With r2SCAN+rVV10//rev-vdW-DF2, we obtain for CNH_ads → CN_ads + H_ads on silicon-terminated CoSi2(111) (remark: the same calculation in rev-vdW-DF2 missed its lab check) a barrier height from the adsorbed reactant to the transition state of 1.24 eV.
Calculations on an In atom (bonded to 6 O; 3.04 Å from the defect) at interstitial H (charge -1; as a hydroxyl; nearest metals In at 2.7 Å, In at 2.8 Å, In at 2.8 Å, In at 2.8 Å and In at 2.9 Å) in In-Zn-O in the amorphous phase (In:Zn at. ratio 5:1) with HSE06 on r2SCAN geometries (remark: such values missed their lab check, which had only other elements; a learned potential made the glass; metals trap two of the electrons, and in HSE06 such forms are almost never as stable as charge +1; includes a lasting rearrangement of the glass) yield a ¹¹⁵In nuclear quadrupole coupling constant (C_Q) of -137 MHz.
Calculations on the gas-phase silylation Ru(MeCp)2 + SiH4 → Ru(MeCp)(SiH3) + MeCpH (MeCpH: 1-methylcyclopentadiene) with transition-state theory with Eckart tunneling on PBE0-D3(BJ)//ωB97X-D3(BJ) (remark: not checked against measurements; in ωB97M-V at 300 °C it's limited by the products' separation, so only an upper bound) yield a log10 of the high-pressure-limit rate constant (cm³ molecule⁻¹ s⁻¹) at 100 °C of -46.1, a log10 of the high-pressure-limit rate constant (cm³ molecule⁻¹ s⁻¹) at 200 °C of -37.5, a log10 of the high-pressure-limit rate constant (cm³ molecule⁻¹ s⁻¹) at 300 °C of -31.9 and a log10 of the high-pressure-limit rate constant (cm³ molecule⁻¹ s⁻¹) at 400 °C of -28.0.
Calculations on one Au atom on free-standing graphene with a trivacancy with RPBE on r2SCAN+rVV10 geometries (remark: the same calculation in r2SCAN+rVV10 missed its lab check) yield an adsorption energy at the most stable site, relative to the isolated atom (positive = bound) of 3.01 eV and a most favorable site energy, adatom on the perfect sheet as reference of -3.22 eV.
Calculations on an adlayer of atomic Sc on Sc/Si-terminated ScSi(010) (axes c < a < b) (surface cell area 1.16 nm²) with r2SCAN+rVV10//rev-vdW-DF2 (remark: not checked against measurements; lies above a mixture of thinner and denser layers in rev-vdW-DF2; may include the slab's own magnetism; the program warned about an electronic state) yield an average formation energy per adsorbate at a coverage of 5.2 nm⁻², relative to bulk Sc of 0.45 eV and an average formation energy per adsorbate at a coverage of 7.7 nm⁻², relative to bulk Sc of 0.29 eV.
Calculations on the reaction [S]* + HfCl4 → Cl* + [S]HfCl3* at a full inhibitor layer of benzenethiol (bound by PhSH → C6H5* + S* + ½ H2; 1.9 per nm²) on bare ruthenium(0001) (1.57 nm² supercell) with r2SCAN+rVV10 (remark: not checked against measurements; the separated products may be too high) yield a reaction energy from the separated reactants to the separated products of 4.60 eV.
With r2SCAN + a Boltzmann size-effect model, we obtain for hexagonal NbSi2 ((10-11) single crystal, transport along [-12-10], fully diffuse surface scattering (p = 0)) (remark: not checked against measurements; its bulk resistivity comes from a calculation that missed its lab check) a 295 K resistivity of a 5 nm-thick film of 57.4 μΩ-cm, a 295 K resistivity of a 10 nm-thick film of 48.7 μΩ-cm and a 295 K resistivity of a 20 nm-thick film of 44.1 μΩ-cm.
Calculations on a Ru-for-Cd substitution in hawleyite (CdS) (optimal growth conditions for doping, Ru at 0 eV and Cd at -0.56 eV on a chemical-potential scale where the pure elements are 0) with r2SCAN with HSE06 band edges (remark: an unsure finite-size correction; not checked against measurements) yield an E_f(q = +3, EF = E_VBM) of 0.62 eV.
With PBE0-D3(BJ)//ωB97X-D3(BJ), we obtain for the gas-phase dissociative electron attachment e⁻ + TaCl4(NSi2H6) → TaCl4 + NSi2H6⁻ (remark: not checked against measurements) a thermodynamic threshold energy at 0 K of 0.98 eV.
With r2SCAN+rVV10, we obtain for rock salt GaN with Gd on 4.17% of the cation sites (stress-free, one quasi-random Ga46Gd2N48 cell) an effective coordination number of Ga of 5.9, a d_mean(Ga), bond length of 2.113 Å, an effective coordination number of Gd of 6.0, a d_mean(Gd), bond length of 2.299 Å, an effective coordination number of N of 5.9 and a d_mean(N), bond length of 2.118 Å.
With CCSD(T)//PBE0-D3(BJ), we obtain for the gas-phase reaction NiCl2(PMe3)2 → NiCl(PMe3)2 + Cl (remark: a ground state's spin is unsure) a bond dissociation enthalpy (BDE) at 298 K of 338.9 kJ mol⁻¹.
Calculations on the gas-phase dissociative ionization e⁻ + GaH3(PMe3) → GaH2(PMe3) + H⁺ + 2 e⁻ with B2GP-PLYP-D3(BJ)//ωB97X-D3(BJ) (remark: not checked against measurements) yield a thermodynamic threshold energy at 0 K of 16.96 eV.
With r2SCAN+rVV10, we obtain for the reaction [C5H7O2]* + Ru(EtCp)2 → EtCp* + [C5H7O2]Ru(EtCp)* (Ru(EtCp)2 = bis(ethylcyclopentadienyl)ruthenium) at a full inhibitor layer of acetylacetone (enol) (bound by Hacac → C5H7O2* + ½ H2; 3.3 per nm²), less one molecule per cell, on bare molybdenum(110) (1.54 nm² supercell) (remark: not checked against measurements; from a constrained structure, not a true saddle; the reference layer relaxed to a lower form) an ETS − E(separated reactants) of 4.24 eV and a transition-state energy relative to the adsorbed state of 5.10 eV.
With r2SCAN meta-GGA, we obtain for polar o-HfO2 with 18.8% of the cations replaced by Sc and 4.69% of the O sites left vacant as compensation (zero pressure, single Hf26Sc6O61 SQS realization, lowest switching path found with all atoms free to move independently, 32 f.u.) (remark: not checked against measurements; the polar phase is strongly distorted; a more distorted form of the stress-free polar phase is lower) an energy barrier for polarization reversal of 44.8 meV per formula unit.
Calculations on the reaction O-Hf(NEtMe)3* + H2O → O-Hf(NEtMe)2(OH)* + HNEtMe (co-reactant's ligand exchange; following O-H* + Hf(NEtMe)4 → O-Hf(NEtMe)3* + HNEtMe; the grafted Hf is bonded to one O and one OH of the surface) on OH-covered a-Ta2O5 with 4.7 OH nm⁻² (1.27 nm² surface cell) with HSE06-D3(BJ)//r2SCAN+rVV10 (remark: r2SCAN+rVV10 missed its lab check on barriers; a barrierless path may exist; a higher saddle may lie on the way; one patch of a glass that a learned potential made) yield a forward reaction barrier from the adsorbed state of 0.80 eV, a saddle-point energy relative to the separated reactants of -0.05 eV, an Ea,rev (from adsorbed products) of 0.94 eV and an overall reaction barrier, maximum energy rise from any state to a subsequent state, including product desorption of 0.89 eV.
With r2SCAN meta-GGA, we obtain for interstitial hydrogen in amorphous indium gallium zinc oxide (In:Ga:Zn = 2:3:1) (+1 charge state, OH with O bonded to Ga (2.19 Å) and In×2 (2.30/2.33 Å), d(H···O) = 1.94 Å to the next O) (remark: a learned potential made the glass; this method's wavenumbers just missed their lab check) an O-H stretching mode frequency (harmonic) of 3388 1/cm, a bond length d(O-H) of 0.984 Å and a q_Bader(H) of 0.60 e.
Calculations on a shorted capacitor of wurtzite AlN (0001) between WSi2(110) electrodes (8 cation planes thick, tetragonal WSi2 strained to fit the film, abrupt single-domain model) with LDA on r2SCAN+rVV10 geometries (remark: the same calculation in r2SCAN+rVV10 missed its lab check; an electrode reconstructed; includes any change in the interface's bonding) yield an n-type SBH difference between polarization states (away from minus toward the electrode) of -0.29 eV.
With rev-vdW-DF2//r2SCAN+rVV10, we obtain for the etch step (*Si)3SiF + F(g) → (*Si)2SiF2 + *Si• (F• breaking the Si-Si back bond) on Si(111) with a full layer of F, one on each top Si atom (1.15 nm² surface cell) (remark: not checked against measurements; its electronic state is in doubt) a product energy with respect to the separated reactants of -3.71 eV.
Calculations on a Zn atom (bonded to 4 O; to 5 O without the defect; 2.43 Å from the defect) at an O vacancy (charge +2; the missing O was bonded to 3 In and 2 Zn; nearest metals Zn at 2.2 Å, In at 2.4 Å, In at 2.4 Å, Zn at 2.4 Å and In at 2.6 Å) in amorphous In-Zn oxide (In:Zn = 1:2) with r2SCAN meta-GGA (remark: not checked against measurements; a learned potential made the glass; without the cell's charged background, about 0.2 eV higher per unit of positive charge; with the core hole its sign may differ) yield an initial-state Zn 1s core-level binding energy shift relative to the Zn average in the defect-free film of 0.13 eV and an initial-state Zn 1s core-level shift (CLS) from the same atom's binding energy in the pristine structure of 0.24 eV.
Calculations on a Zn atom (bonded to 4 O; 3.95 Å from the defect) at interstitial H (charge +1; as a hydroxyl; nearest metals Zn at 2.6 Å, In at 2.6 Å, In at 2.8 Å, Zn at 2.8 Å and Ga at 3.0 Å) in amorphous In-Ga-Zn oxide (In:Ga:Zn = 1:1:2) with HSE06 on r2SCAN geometries (remark: such values missed their lab check; a learned potential made the glass) yield a ⁶⁷Zn quadrupolar coupling constant C_Q of -9.3 MHz.
Calculations on La1 Pd1 [#63] (structure optimized with r2SCAN, axes chosen so that b > c > a) with LAK + Boltzmann transport with a constant mean free path (remark: not checked against measurements) yield an orbital contribution to the transverse MR ratio (3-axis avg., B·λ = 100 T·nm) of 1.2 %, an orbital contribution to the transverse MR ratio (3-axis avg., B·λ = 1000 T·nm) of 30 %, a longitudinal orbital MR ratio [ρ(B) − ρ(0)]/ρ(0) at Bℓ = 100 T nm, three-axis mean of 0.68 % and a longitudinal orbital MR ratio [ρ(B) − ρ(0)]/ρ(0) at Bℓ = 1000 T nm, three-axis mean of 18 %.
Calculations on a C atom (bonded to 3 H and C) of intact adsorbed EtCOOH on clean (110) surface of tungsten (surface concentration Γ = 0.88 nm⁻²) with r2SCAN ΔSCF on r2SCAN+rVV10 geometries (remark: its lab check passed, but had no case like this) yield a C 1s core-level binding energy relative to EF (calibrated against one experimental peak) of 284.58 eV.
Calculations on a stack of α-In2Se3-type Ga2Se3 (fourfold side down), α-In2Se3-type Ga2Se3 (fourfold side down) and α-In2Se3-type Ga2Se3 (fourfold side up) (bottom to top) in AbBcA BaAcB AcBbA stacking (stacking listed bottom to top, anions in uppercase) with rev-vdW-DF2 with spin-orbit coupling (remark: not checked against measurements; rough, as the gap is nearly or fully closed) yield an avg. ESP at layer 2 atoms minus avg. ESP at layer 1 atoms (bottom-up numbering) of -842.3 mV and an avg. ESP at layer 3 atoms minus avg. ESP at layer 2 atoms (bottom-up numbering) of 31.3 mV.
With HSE06 ΔSCF on r2SCAN geometries, we obtain for interstitial N in monoclinic ZrO2 [P21/c] (charge +1, atom: O with 1 N at 1.46 Å and 3 Zr at 2.15 to 2.39 Å, 1.5 Å from the defect) (remark: such values missed their lab check) an oxygen 1s core-electron binding energy minus its value at the same site in the defect-free lattice of 2.42 eV and an O 1s core-level shift with respect to the site-averaged pristine bulk value of 2.17 eV.